Calculated properties

When a neutral Pd-on-In antisite in SrPd2InSi (P4/nmm) (30-atom cell) is calculated with r²SCAN, the density of states within about 0.4 eV of the Fermi level is 0.487 states/eV per atom.
We ran HSE12s on Pt3TaS4Se4 (No. 156) and found that its density of states within about 0.4 eV of the Fermi level is 0.151 states/eV per atom.
When Va_{Pd}⁰ in CuPdBa2P2 (No. 187) (24-atom cell) is calculated with GGA-PBEsol (remark: doubtful), the density of states within about 0.4 eV of the Fermi level is 0.372 states/eV per atom.
We ran MVS on a neutral Te vacancy in La4SbAs2Te (P2/m) (32-atom cell) and found that its density of states within about 0.4 eV of the Fermi level is 0.392 states/eV per atom.
We ran GGA-PBEsol on Va_{O}⁰ (site 1 of 2) in RhIrLa2P2O2 (No. 115) (32-atom cell) and found that its density of states within about 0.4 eV of the Fermi level is 0.476 states/eV per atom.
When InTi4SiC2 (No. 187) is calculated with HSE, the density of states within about 0.4 eV of the Fermi level is 0.297 states/eV per atom.
We ran rev-vdW-DF2 on filled skutterudite Ru4LaAs12 (No. 204) and found that its density of states within about 0.4 eV of the Fermi level is 0.415 states/eV per atom.
When Sn3AgZr5 (No. 193) is calculated with r²SCAN, the density of states within about 0.4 eV of the Fermi level is 0.679 states/eV per atom.
We ran r²SCAN on Va_{Cu}⁰ in Zn10Cu2La (No. 2) (26-atom cell) and found that its density of states within about 0.4 eV of the Fermi level is 0.355 states/eV per atom.
When Ge_{i}⁰ in Ti2Hf3Ge3 (No. 193) (32-atom cell) is calculated with LDA, the density of states within about 0.4 eV of the Fermi level is 0.558 states/eV per atom.
When Va_{Nb}⁰ in Al2Co4NbTi (No. 115) (32-atom cell) is calculated with HSE, the density of states within about 0.4 eV of the Fermi level is 0.531 states/eV per atom.
When Y2Ti2Ga2B (C2/m) is calculated with r²SCAN, the density of states within about 0.4 eV of the Fermi level is 0.803 states/eV per atom, the shear modulus (Hill average) is 46.00 GPa, the Young's modulus (Hill average) is 117.1 GPa, the Poisson's ratio (Hill average) is 0.273, the longitudinal speed of sound in a polycrystal is 5.417 km/s and the transverse speed of sound in a polycrystal is 3.029 km/s.
We ran LDA on Cd substituting for Al in MoCuAl4 (I4/mmm) (1 in 16) and found that its density of states within about 0.4 eV of the Fermi level is 0.169 states/eV per atom.
When C_{i}⁰ in Al2Hf6N (No. 225) (36-atom cell) is calculated with r2SCAN-L, the density of states within about 0.4 eV of the Fermi level is 0.686 states/eV per atom.
When Sr2Au3Ga (Pmm2) is calculated with r2SCAN+SOC, the density of states within about 0.4 eV of the Fermi level is 0.496 states/eV per atom.
When Ti substituting for Si in TaSi2 (P3212) (1 in 18) is calculated with r²SCAN, the density of states within about 0.4 eV of the Fermi level is 0.310 states/eV per atom.
When Cu_{i}⁰ in IrAg2BaF8 (No. 10) (36-atom cell) is calculated with GGA-PBEsol, the density of states within about 0.4 eV of the Fermi level is 0.446 states/eV per atom, the spin polarisation near the Fermi level is -30.87 %, the net spin moment of the cell is 1.995 μB and the largest spin moment on one atom is 0.384 μB.
When Ni_{Sc}⁰ in Ni2ScP2 (No. 139) (25-atom cell) is calculated with HSE, the density of states within about 0.4 eV of the Fermi level is 0.285 states/eV per atom.
We ran GGA-PBEsol on Va_{Bi}⁰ in BiZr2Sc2As (No. 107) (30-atom cell) and found that its density of states within about 0.4 eV of the Fermi level is 0.944 states/eV per atom.
We ran SG4 on In6Al7 (R-3m) and found that its density of states within about 0.4 eV of the Fermi level is 0.426 states/eV per atom.
We ran r²SCAN on Zn7Ir5Sr (No. 5) and found that its density of states within about 0.4 eV of the Fermi level is 0.528 states/eV per atom.
When Co_{Ni} (6-fold site) in Al3AgNi2 (No. 156) (1 in 8) is calculated with HSE, the density of states within about 0.4 eV of the Fermi level is 0.341 states/eV per atom.
We ran r²SCAN on Co8Ru (No. 139) and found that its density of states within about 0.4 eV of the Fermi level is 0.785 states/eV per atom, its spin polarisation near the Fermi level is -53.35 % and its largest spin moment on one atom is 1.896 μB.
When ZnRu5Hf4 (No. 123) is calculated with r²SCAN, the density of states within about 0.4 eV of the Fermi level is 0.422 states/eV per atom.